| formula | space group | case | theory | distance from Fe to C (the 4 nearest C) [Å] | stretching force constant between Fe and C (the 4 nearest C) [eV/Å²] | distance from Fe to Si (the 6 nearest Si) [Å] | stretching force constant between Fe and Si (the 6 nearest Si) [eV/Å²] |
|---|---|---|---|---|---|---|---|
| 4H-SiC | P63mc | interstitial Fe, 4H polytype, charge -2 | DFT (r2SCAN) | 2.02 | 11.1 | 2.21 | 5.8 |